Computed values

## Hf2IPSi2 (space group P4mm), neutral hafnium vacancy defect (next to 4 I and 4 Si), 24-atom supercell
r2SCAN results
DOS near EF (about ±0.4 eV): 0.301 states/eV per atom